Calculations on a 2D sheet of ZrTiSn$_{2}$S$_{8}$ with PBE yield a ΔE$_{mix}$ vs. isostructural 2D TiSnS$_{4}$ and 2D ZrSnS$_{4}$ of 3.317 meV/atom.